Calculations on Ga on Zr's site next to La on Zr's site in monoclinic ZrO2 (P21/c) (charge -1, spin 1/2, about C1 symmetry, nucleus: Zr with 7 O at 2.02 to 2.34 Å, 2.14 Å from the atom with the most spin) with r2SCAN on HSE06 geometries (remark: this charge is never the stable one) yield a ⁹¹Zr quadrupole coupling constant C_Q of -27.9 MHz and a spin density integrated over the atom's Voronoi cell of -0.002 electrons.